## Ag (silver), (001) thin film, ≈12 Å thick, Ag → Cu substitution at the outermost Ag sites
LDA results
calculated band gap: 0.00 eV

## IrCuAl3 (space group P3m1), (11-20) surface, 6.3 Å film
revPBE results
calculated band gap: 0.00 eV